Calculated properties

a mean-field microkinetic model on r²SCAN+rVV10//rev-vdW-DF2 (worse than guessing on published processes) gives thermal ALD of Al3Ti on Al-terminated Al3Ti(110) from TiCpCl3, then Al(CH3CH(CH2)CH3)3 (doses: 10 Pa for 2 s then 100 Pa for 10 s, with 5 s purges) (remark: this model missed its lab check; the model has no sink for the precursor's carbon, so any that stays limits growth; no growth of Al3Ti, with solid TiC favoured; that may be false, as this functional puts deposition too far uphill; the co-reactant alone keeps depositing its own metal) a net Al gain per ALD cycle at a substrate temperature of 200 °C of 0.00 atoms/nm² and a net Ti gain per ALD cycle at a substrate temperature of 200 °C of 0.00 atoms/nm².